Q: What does HSEsol give for In1 Mg1 P1 Te1 (space group R3m, #160)?
A: The calculated min. direct gap is 1.27 eV and the mass density is 4.34 g/cm3.

Task: estimate the HSE06 result for YbI2 (space group P63mc).
Answer: calculated min. direct gap 3.11 eV

Task: estimate the HSE06 result for calcite-type zinc carbonate.
Answer: calculated min. direct gap 6.82 eV

Task: estimate the HSE06 result for Au1 Cl10 Cs4 Sb1 (space group P4/mmm, #123).
Answer: calculated min. direct gap 0.40 eV

Q: What does PBE give for Ba1 Ni1 O5 Tm2 (space group Immm, #71) (remark: 4f levels left out)?
A: The calculated min. direct gap is 0.97 eV.

Task: estimate the r2SCAN+U result for Ba2FeAlO6 (space group P63mc).
Answer: calculated min. direct gap 1.10 eV

Q: What does r2SCAN give for PbFCl-type EuBrF (space group P4/nmm)?
A: The calculated min. direct gap is 1.27 eV.

Q: What does HSE06 give for In1 Mg2 Sb1 Te2 (space group P3m1, #156)?
A: The calculated min. direct gap is 1.36 eV.

Q: What does HSE06 give for Ag2 In1 S4 Sc1 (space group P3m1, #156)?
A: The calculated min. direct gap is 2.33 eV.

Q: What does HSE06 give for calcium hydride bromide (space group P4/nmm, #129)?
A: The calculated min. direct gap is 5.20 eV.

Q: What does r2SCAN give for K2 Nb1 O6 Ru1 (space group Imma, #74)?
A: The calculated min. direct gap is 1.10 eV.

Task: estimate the r2SCAN+rVV10 result for NaOH (space group P21/m).
Answer: calculated min. direct gap 4.23 eV